Computed values

At the DFT-PBEsol level, GeSi2N4 (P21/m) shows a shortest distance from Si to its first shell of neighbours of 1.732 Å and a longest distance from Si to its first shell of neighbours of 1.753 Å.

According to DFT-PBE, HfZrTi2N4 (R3m) ((0001) plane strained biaxially by +3%) has a density of states within about 0.2 eV of the Fermi level of 0.373 states/eV per atom, an energy relative to the unstrained cell of 26.76 meV/atom and a mean in-plane stress, positive in tension of 13.02 GPa.

At the DFT-PBEsol level, CsAu3Se2 (P-3m1) ((10-10) plane strained biaxially by -2.25%, remaining dimensions unchanged) shows a lowest optical phonon at the zone centre (negative if imaginary) of 39.57 cm⁻¹, a mean electronic relative permittivity of 7.449 and a long-wavelength refractive index (mean over directions) of 2.729.

At the DFT-PBEsol level, Ni4GeSi3 (P21) shows a volume of 12.1 Å³/atom.

According to PET-OMat-S (machine-learned potential), rutile vanadium dioxide (uniaxially strained by -2% along [001]) (remark: doubtful: it relaxed to a cell whose proportions differ from the given one's by over 8%) has an energy relative to the unstrained cell of 3.276 meV/atom and a uniaxial stress, positive in tension of -4.791 GPa.

At the SevenNet-l3i5 (machine-learned potential) level, Hg8S7Se (P3m1) shows a bulk modulus of 48 GPa.

According to DFT-PBEsol, Ba2LaAg5S6 (C2/m) has a hole mass (harmonic mean over directions) of 0.729 m_e.

At the DFT-PBEsol level, Co2PdSi6 (Immm) shows a density of 5.384 g/cm³, a mean distance to the nearest neighbour of 2.322 Å, a lattice constant a of 3.796 Å, a lattice constant b of 5.615 Å, a lattice constant c of 11.37 Å and a mean distance from the Pd site to its 8 nearest neighbours of 2.463 Å.